crystal, system, theory, remark, result
Al (001) coating on LiF (001), -, r²SCAN+rVV10 with HSE06 band edges, -, electron barrier height 5.12 eV
cubic CuBr (110)/zinc-blende BeTe (110) heterostructure, -, r²SCAN+rVV10 with dielectric-dependent hybrid r²SCAN band edges, not checked against measurements, valence band step from BeTe to CuBr -0.77 eV; conduction band step from BeTe to CuBr -0.82 eV
cubic TlBr (110)/rhombohedral InSe (0001) heterostructure, -, r²SCAN+rVV10 with HSE06 band edges, -, valence band step from InSe to TlBr -0.12 eV; conduction band step from InSe to TlBr 0.61 eV
P21 HfZrO4(001) on Im-3m Fe(110), -, r²SCAN+rVV10, this method missed its lab check, out-of-plane static permittivity of the film's bulk crystal 19.9; bulk electronic dielectric constant of the film material normal to the interface 4.82
"interface of β-AlIn0.25Ga0.75O3 with β-Al0.25Ga1.75O3, pseudomorphic on β-AlIn0.25Ga0.75O3(−201)", -, a dielectric-dependent hybrid+SOC, this method failed a lab check: barrier for holes, valence band step from β-Al0.25Ga1.75O3 to β-AlIn0.25Ga0.75O3 -0.004 eV
fcc Ag (111)/trigonal Pd3P2S8 (0001) interface, -, r²SCAN+rVV10 with HSE06 band edges, this method failed a lab check: a barrier's change between two metals on one substrate, electron barrier height 0.40 eV; hole barrier height 2.12 eV
R-3m SmSI(0001) on Pnma MoO3(100), -, r²SCAN+rVV10, -, W_sep 0.18 J m⁻²; minimum interfacial distance 3.35 Å; interface dipole Δ -0.29 eV
abrupt SiO2/Si(001) interface containing interstitial fluorine, at a coverage of 1.69 × 10¹⁴ atoms cm⁻², HSE06, another sort of site lies lower; an idealized interface; this method failed its lab check, segregation energy from bulk Si -1.34 eV